DFT results

Cr2O4F (P4/n) was studied in r2SCAN, where its largest local moment equals 2.27 μB, its saturation magnetization equals 0.00 T and its E(lowest non-FM order) − E(FM) equals -29 meV per magnetic atom. Within HSE06, K3As7 (Cmc21) is found to have a calculated bandgap energy of 1.81 eV. Within anisotropic Eliashberg theory in PBEsol, with spin-orbit coupling, ThTl3 (Pm-3m) is found to have an anisotropic Eliashberg T_c with SOC of 1.0 K. SrHgZn4 (P-6m2) was studied in r2SCAN, where its formation enthalpy equals -0.21 eV per atom. AcTiO3 (Pnma) was studied in HSE06, where its calculated direct gap E_g^dir equals 0.92 eV. Within r2SCAN+rVV10, NaThS2 (R-3m) is found to have a G of 29 GPa and a modulus of elasticity of 74 GPa. Within r2SCAN, spinel MgRh2O4 (Fd-3m) is found to have a formation enthalpy of -1.51 eV per atom. Within Boltzmann equation in PET-MAD, on a structure that the potential relaxed and DFT didn't, Sn2GeRuS4 (P1) (temperature: 300) is found to have a coherence (tunnelling) conductivity normalised to total κ_L at 300 K (BTE, MLIP force constants) of 1.00 %, a relative weight of the four-phonon channel in the scattering of phonons that carry heat, from MLIP-based Boltzmann transport at 300 K of 3.0 %, a phonon mean free path at which the normalized cumulative κ_L reaches 0.5 (BTE with an MLFF, T = 300 K) of 112.1 nm, an a-axis lattice thermal conductivity at 300 K (BTE, machine-learned potential) of 9.78 W m-1 K-1, a κ_lat along the b axis at 300 K from the phonon Boltzmann equation with a machine-learned potential of 8.05 W m-1 K-1 and a c-axis κ_lat at 300 K from Boltzmann transport with a machine-learned force field of 9.18 W m-1 K-1.